DFT results

Within r2SCAN+D3(BJ)-ATM, neutral Zr_Hf (site 1 of 2) in TiZr2Hf2Se10 (space group P3m1) (45 atoms per supercell, pure elements as reference) is found to have a defect formation energy of -0.07 eV.
RhSr2BaO5 (space group Immm) was studied in DFT-PBEsol (remark: doubtful), where its V/N equals 14.7 Å³/atom.